Computed values

We ran DFT (PBEsol) on CoRuAs (F-43m) (remark: without LO-TO splitting) and found that its top optical phonon is 287 cm-1. We ran DFT (PBEsol) on ordered Ge0.25Sn0.75O2 (P2/m) (remark: without LO-TO splitting) and found that its top optical phonon is 756 cm-1.